Within r2SCAN ΔSCF on r2SCAN+rVV10 geometries, a surface Hf atom (bonded to 4 O and 2 F, and to Cl of the adsorbate; 0.9 Å below the adsorbate-free surface's top heavy atom) beside reacted SiCl4 (split into Cl3Si (on Hf and O) and Cl (on Hf)) on fluorinated (001) surface of monoclinic HfO2 with a bridging F coverage of 7.6 nm⁻² (at a coverage of 0.95/nm²) (remark: its lab check passed, but had no case like this; one of several forms of this termination; the surface is metastable, as it has a lower form; its calibration, in a metal, may not carry over; other products may be lower; less sure for a transition metal in a compound) is found to have a Hf 4f7/2 core ionization energy (relative to the vacuum level of the surface with no adsorbate, calibrated using one experimental peak) of 23.18 eV.